Calculated properties

BaCaMg (space group I4mm) by MS1 -> calculated band-gap energy 0.0 eV
C15 ScNi<sub>2</sub> by HSE06 -> calculated band-gap energy 0.0 eV
ZrRuRhGa (space group F-43m) by HSEsol -> calculated band-gap energy 0.0 eV
V<sub>2</sub>MoO<sub>8</sub> (space group Cmm2), -2% uniaxial strain along [001] by CAM-B3LYP -> calculated band-gap energy 5.1 eV
AuCrO2 (space group P63/mmc) by HISS (remark: not the ground state) -> calculated band-gap energy 2.8 eV
WFe<sub>2</sub>Ni (space group P4/mmm), at 5 GPa by AM05 -> calculated band-gap energy 0.0 eV
Mg<sub>3</sub>Cu<sub>6</sub>AlGa<sub>2</sub> (space group C2/m) by optPBE-vdW -> calculated band-gap energy 0.0 eV
BeZn<sub>3</sub>S<sub>4</sub> (space group P-4m2) by HSE06 -> calculated band-gap energy 3.9 eV